{"formula": "hexagonal AlCuPtY3Mg3", "sg": "P-6", "xc": "DFT (LDA)", "calculated E_g [eV]": 0.00}
{"formula": "Cu2ZnVS4", "sg": "I-4", "case": "on the lattice of Cu2ZnSnS4", "xc": "DFT-PBEsol", "calculated E_g [eV]": 0.00}
{"formula": "rhombohedral perovskite AlBiO3", "case": "uniaxially strained by -1.2% along [11-20]", "xc": "DFT-HSE06", "calculated E_g [eV]": 4.13}
{"formula": "tetragonal CoTi2", "sg": "I4/mmm", "case": "uniaxially strained by +2.4% along [110]", "experimental value": "unstrained CoTi2 (Fd-3m): band gap 0 eV (a metal, no gap)", "xc": "PBEsol+DMFT", "calculated E_g [eV]": 0.00}
{"formula": "Ti5Cu7", "sg": "P-3m1", "xc": "DFT-r2SCAN", "calculated E_g [eV]": 0.00}
{"formula": "rhombohedral Ag3KRb2Sb2", "sg": "R-3m", "xc": "DFT-r2SCAN", "calculated E_g [eV]": 1.56}
{"formula": "Nb6Re7", "sg": "R-3m", "xc": "DFT-HSE06", "calculated E_g [eV]": 0.00}
{"formula": "La5Ga3", "sg": "P63/mcm", "xc": "DFT-PBEsol", "remark": "doubtful: it relaxed to a cell whose proportions differ from the given one's by over 8%", "calculated E_g [eV]": 0.00}
{"formula": "cubic Cs2PoBr6", "sg": "Fm-3m", "xc": "TASK", "calculated E_g [eV]": 3.54}
{"formula": "monoclinic CdAu2SiS3Te", "sg": "Cm", "xc": "DFT-HSE06", "calculated E_g [eV]": 1.02}
{"formula": "monoclinic Mg2PbSeTe2", "sg": "Cm", "xc": "DFT-HSE06", "calculated E_g [eV]": 2.00}
{"formula": "Ta2VWN4", "sg": "P3m1", "case": "-3.6% biaxial strain in the (0001) plane, other dimensions held", "xc": "r²SCAN+rVV10", "calculated E_g [eV]": 0.00}
{"formula": "triclinic In4Al8Fe9", "sg": "P1", "xc": "DFT-HSE06", "calculated E_g [eV]": 0.00}
{"formula": "BaCaSbBr", "sg": "R-3m", "xc": "DFT-PBEsol", "calculated E_g [eV]": 1.92}
{"formula": "AuAlTiSe4", "sg": "I-4", "xc": "DFT-HSE06", "calculated E_g [eV]": 1.70}
{"formula": "N-Nb2O5", "case": "ε_biax = -2.4% in the (001) plane", "experimental value": "Nb2O5 (phase not stated): band gap 3.4 eV (n-type)", "xc": "DFT-HSE06", "calculated E_g [eV]": 3.36}